Compound & Space group & System & Theory & Result \\
\hline
NaCSO3Cl3·H2O & P2_1/c & - & r²SCAN+rVV10 shifted to the HSE06 gap & onset of direct absorption at 1 per μm 6.50 eV; calculated onset above band gap 0.22 eV; onset of direct absorption at 10 per μm 6.99 eV; direct absorption at 589 nm 0.00 per μm; efficiency of an ideal solar cell 0.5 μm thick by direct absorption 0.0 % \\
Rh2Zn3Sn2 & P63/mmc & 119Sn Mössbauer spectrum & r²SCAN & isomer shift against CaSnO3 or SnO2 (Sn) 1.73 mm/s; quadrupole splitting (Sn) 0.18 mm/s; field gradient Vzz (Sn) -2.16 ×10²¹ V/m²; field gradient's asymmetry (Sn) 0.00 \\